When Hf on Sn's site in rutile SnO2 [P42/mnm] is calculated with DFT-r2SCAN (remark: this charge state isn't settled), the nearest-neighbor Hf-O distance (charge state +1) is 1.98 Å and the displacement of Hf from the lattice site in charge state +1 is 0.17 Å.